Simulation summary

At the LAK on r2SCAN geometries level, an O atom (bonded to 3 In and 1 Zn; to 2 In and 2 Zn without the defect; 2.54 Å from the defect) at an O vacancy holding one H (charge -1; as H on metal; the missing O was bonded to 2 In and 1 Zn; nearest metals In at 1.6 Å, In at 1.8 Å, Zn at 2.2 Å, Zn at 2.6 Å and In at 3.4 Å) in amorphous InGaZnO4 of low density (5.24 g/cm³) (remark: such values missed their lab check; a learned potential made the glass; metals trap two of the electrons, and in HSE06 such forms are almost never as stable as charge +1) shows a quadrupole coupling C_Q of ¹⁷O of 1.77 MHz.